First-principles data

Q: What does r2SCAN ΔSCF give for the C_O–Hᵢ pair in monoclinic hafnium oxide (charge +1, on the O site with 3 Hf at 2.04 to 2.14 Å, atom: Hf with 6 O at 2.07 to 2.21 Å and 1 C at 2.18 Å, 2.2 Å from the defect) (remark: such values missed their lab check, which had only other elements; the frozen core may make Hf's shifts 10 to 20% too large)?
A: The ΔEB(Hf 4f) relative to the perfect crystal is -0.39 eV, the initial-state Hf 4f binding-energy shift with respect to the pristine crystal is -0.18 eV and the core-hole screening component of the hafnium 4f XPS chemical shift vs. the defect-free crystal is -0.21 eV.

Task: estimate the r2SCAN ΔSCF on HSE06 geometries result for a Hf atom (bonded to 6 O at 2.00 to 2.44 Å and 1 Hf at 3.60 Å; 1.9 Å from the defect's centre; 3.7 Å into the amorphous HfO2 from the interface) at an O vacancy (charge 0; 4.1 Å into the amorphous HfO2 from the interface) in a stack of amorphous HfO₂ on an amorphous Al₂O₃ substrate (remark: atoms' shifts narrowly missed their lab check; one small model of the interface; the frozen core made Hf's shifts 21% too large in test molecules).
Answer: Hf 4f BE shift (reference: mean peak position inside the amorphous HfO₂, defect absent) -0.83 eV

Q: What does PBEsol ΔSCF on HSE06 geometries give for a Hf atom (bonded to 6 O at 1.97 to 2.63 Å; 5.0 Å into the amorphous HfO2 from the interface) in a stack of amorphous HfO₂ on an amorphous SiO₂ substrate (remark: atoms' shifts narrowly missed their lab check; one small model of the interface; the frozen core made Hf's shifts 21% too large in test molecules)?
A: The Hf 4f XPS peak shift towards higher binding energy from the average position inside the amorphous HfO₂ is -0.27 eV, the initial-state shift ΔEB of the Hf 4f level relative to its mean in the interior of the amorphous HfO₂ is -0.34 eV and the final-state (relaxation) component of the Hf 4f chemical shift referenced to the mean peak position inside the amorphous HfO₂ is 0.07 eV.

Task: estimate the HSE06 ΔSCF on r2SCAN geometries result for Ag_Hf in ordered Hf₀.₅Zr₀.₅O₂ (Pc, no. 7) (polar orthorhombic phase, Hf and Zr in alternate (001) planes, charge -3, atom: Hf with 7 O at 1.95 to 2.27 Å, 3.7 Å from the defect) (remark: such values missed their lab check, which had only other elements; the frozen core may make Hf's shifts 10 to 20% too large).
Answer: ΔEB(Hf 4f) relative to the perfect crystal -0.66 eV

Task: estimate the LAK ΔSCF on r2SCAN geometries result for a Hf atom (bonded to 1 N at 1.99 Å and 5 O at 2.04 to 2.36 Å; bonded to the added N; 3.0 Å into the monoclinic HfO2(010) from the electrode's outer plane) at interstitial N (1.7 Å into the monoclinic HfO2(010) from the electrode's outer plane) in a stack of monoclinic HfO2(010) between TiN(001) electrodes with 3.7 more O per nm² (remark: atoms' shifts narrowly missed their lab check; one small model of the interface; includes a wider rearrangement of the stack; the frozen core made Hf's shifts 21% too large in test molecules).
Answer: XPS binding-energy shift of Hf 4f from the same atom's defect-free value -1.07 eV